crystal  system  functional  remark  result
hydroxylated (0001) slab of wurtzite ZnO (bridging OH: 5.6 nm⁻²)  Cl atom (bonded to Zn of the surface) of reacted AlCl3 (split into AlCl2 (on O and Zn) and Cl (on Zn)), 0.92 nm⁻² coverage  r²SCAN ΔSCF on r²SCAN+rVV10 geometries  not checked against measurements; the slab has an unscreened polarization field; other products may be lower  Cl 2p3/2 binding energy shift relative to Cl bonded to Al in gas-phase AlCl3 -4.91 eV; initial-state term of ΔEB(Cl 2p3/2) relative to Cl attached to Al in AlCl3 gas -2.92 eV; final-state contribution to the Cl 2p3/2 core-level shift relative to Cl bonded to Al in gas-phase AlCl3 -1.99 eV
OCH3-terminated α-cristobalite SiO2(101) (4.9 OCH3/nm²)  Cl atom (bonded to C of the surface) of reacted BCl3 (split into BCl2 (on O) and CH3Cl (with CH3 from the slab, with no bond to the surface)), 0.61 nm⁻² coverage  r²SCAN ΔSCF on r²SCAN+rVV10 geometries  not checked against measurements; other products may be lower  Cl 2p3/2 binding energy shift relative to Cl bonded to B in gas-phase BCl3 -2.19 eV; initial-state term of ΔEB(Cl 2p3/2) relative to Cl attached to B in BCl3 gas -1.42 eV; final-state contribution to the Cl 2p3/2 core-level shift relative to Cl bonded to B in gas-phase BCl3 -0.77 eV
(0001) surface of AlN with three fluorine atoms for every four outermost aluminum atoms  Cl atom (bonded to B) of intact adsorbed BCl3, 1.00 nm⁻² coverage  HSE06 ΔSCF on r²SCAN+rVV10 geometries  not checked against measurements; the slab has an unscreened polarization field; a bond of the surface opens  Cl 2p3/2 binding energy shift relative to Cl bonded to B in gas-phase BCl3 -0.98 eV
NH2- and NH-covered beta-phase Si3N4(0001) (6.0 and 6.0 per nm², respectively)  Cl atom (in a molecule with no bond to the surface; bonded to Hf; one of 2 alike) of intact adsorbed HfCp2Cl2, 0.67 nm⁻² coverage  PBEsol ΔSCF on r²SCAN+rVV10 geometries  not checked against measurements  core-level Cl 2p3/2 binding-energy shift (relative to Cl bonded to Hf in gaseous HfCp2Cl2) -1.10 eV
F-terminated m-HfO2(-111) (18.3 F nm⁻²)  Cl atom (bonded to Ta, and to Hf of the surface) of intact adsorbed TaCl5, 0.76 nm⁻² coverage  PBEsol ΔSCF on r²SCAN+rVV10 geometries  not checked against measurements; the surface is metastable, as it has a lower form; partly dissociated, with a bond stretched by over 18%; a bond of the surface opens  core-level Cl 2p3/2 binding-energy shift relative to Cl bonded to Ta in gaseous TaCl5, a mean over 5 such atoms 0.11 eV
Rh(111) (clean surface)  Cl atom (bonded to 3 Rh of the surface; one of 2 alike) of the adsorbed product of the step TiCl3* → TiCl2* + Cl* (earlier: TiCl4 dissociates at its bond to Cl), 1.01 nm⁻² coverage  r²SCAN ΔSCF on r²SCAN+rVV10 geometries  not checked against measurements; the product may have lower forms  ΔBE(Cl 2p3/2) vs. Cl bonded to Ti in TiCl4(g) (adsorbate-free surface work function Φ added) -2.32 eV; Cl 2p3/2 BE shift, initial-state part (adsorbate-free surface WF added, reference: Cl bonded to Ti in gas-phase TiCl4) 0.68 eV; electronic relaxation part of the work-function-corrected chlorine 2p3/2 XPS shift vs. Cl attached to Ti in TiCl4 vapour (Φ of the adsorbate-free surface added) -3.00 eV
bare Co(0001)  Cl atom (bonded to Mo) of intact adsorbed MoOCl4, coverage 1.19 per nm²  r²SCAN ΔSCF on r²SCAN+rVV10 geometries  not checked against measurements; at best metastable, as a reacted form is lower; a charge-transfer final state, so the main line may lie higher  ΔBE(Cl 2p3/2) vs. Cl bonded to Mo in MoOCl4(g) (adsorbate-free surface work function Φ added) -3.16 eV; electronic relaxation part of the work-function-corrected chlorine 2p3/2 XPS shift vs. Cl attached to Mo in MoOCl4 vapour (Φ of the adsorbate-free surface added) -2.10 eV
bare monoclinic-phase ZrO2 (-111) substrate  Cl atom (in C2H6ClSi; bonded to Si, and to Zr of the surface) of reacted SiMe2Cl2 (split into C2H6ClSi (on O and Zr) and Cl (on Zr)), 0.75 nm⁻² coverage  PBEsol ΔSCF on r²SCAN+rVV10 geometries  not checked against measurements; other products may be lower  core-level Cl 2p3/2 binding-energy shift (relative to Cl bonded to Si in gaseous SiMe2Cl2) -0.80 eV
Si(111):F with a single F on every topmost Si atom  Cl atom (bonded to Si of the surface) of reacted BCl3 (split into BCl2F (with F from the slab, with no bond to the surface) and Cl (on Si)), 0.87 nm⁻² coverage  r²SCAN ΔSCF on r²SCAN+rVV10 geometries  not checked against measurements; an idealized termination; other products may be lower  Cl 2p3/2 binding energy shift relative to Cl bonded to B in gas-phase BCl3 -1.55 eV; initial-state term of ΔEB(Cl 2p3/2) relative to Cl attached to B in BCl3 gas 0.69 eV; final-state contribution to the Cl 2p3/2 core-level shift relative to Cl bonded to B in gas-phase BCl3 -2.24 eV
clean α-Al2O3(0001)  Cl atom (in Cl5W; bonded to W, and to Al of the surface; Cl-W 2.53 Å, Cl-surface Al 2.29 Å) of reacted WCl6 (split into Cl5OW (with O from the slab, on Al) and Cl (on Al)), 0.73 nm⁻² coverage  PBEsol ΔSCF on r²SCAN+rVV10 geometries  not checked against measurements; other products may be lower  Cl 2p3/2 binding energy shift relative to Cl bonded to W in gas-phase WCl6 -0.91 eV
hydroxylated β-Ga2O3(010) (5.8 terminal OH/nm², 5.8 bridging OH/nm²)  Cl atom (in Cl5Si2; bonded to Si; one of 4 alike) of the adsorbed product of the step O-H* + Si2Cl6 → O-Si(SiCl3)Cl2* + HCl (SiCl3 = trichlorosilyl), 0.73 nm⁻² coverage  PBEsol ΔSCF on r²SCAN+rVV10 geometries  not checked against measurements; the product may have lower forms  Cl 2p3/2 binding energy shift relative to Cl bonded to Si in gas-phase Si2Cl6 -1.51 eV
bare W(110)  Cl atom (bonded to Si, and to W of the surface; one of 3 alike) of intact adsorbed SiCl4, coverage 0.88 per nm²  PBEsol ΔSCF on r²SCAN+rVV10 geometries  not checked against measurements; at best metastable, as a reacted form is lower  ΔBE(Cl 2p3/2) vs. Cl bonded to Si in SiCl4(g) (adsorbate-free surface work function Φ added) -1.17 eV